Crystal	Symmetry	Theory	Formation enthalpy [eV/atom]	measured
double perovskite Ba₂YNbO₆	-	r2SCAN meta-GGA	-3.4	-
Fe₆AlGe	No. 123	r2SCAN meta-GGA	-0.1	-
IrAsTe	No. 198	r2SCAN meta-GGA	-0.5	-
colquiriite-type LiCaVF₆	-	HSE06 hybrid DFT	-3.6	-
TiP	No. 109	r2SCAN meta-GGA	-1.1	TiP (hexagonal, P63/mmc): formation enthalpy -283 kJ/mol (298 K)
Li4Ni3O3F4	I4/mmm	r2SCAN+U	-2.3	-
SrCuSeF	No. 129	r2SCAN meta-GGA	-2.3	-
ZnInPS	No. 160	r2SCAN meta-GGA	-0.6	-
Ca₃Al₂Ge₂	No. 71	r2SCAN meta-GGA	-0.6	-
xanthiosite (Ni₃(AsO₄)₂)	-	r2SCAN+U	-1.4	Ni3(AsO4)2 (phase not stated): formation enthalpy -1849.3 kJ/mol, or -1.4744 eV/atom (298.15 K)
Y2MnIr3	P63/mmc	r2SCAN meta-GGA	-0.8	-
Tc₂Ge	No. 139	r2SCAN meta-GGA	-0.1	-
Ag₂NiCl₄	No. 65	HSE06 hybrid DFT	-0.9	-
Ca₂Au₃Ga₆	No. 189	r2SCAN meta-GGA	-0.5	-
Li₃Zn₃Ti₆O₁₆	No. 4	r2SCAN+U	-2.8	-
SrAgTeF	No. 129	r2SCAN meta-GGA	-2.2	-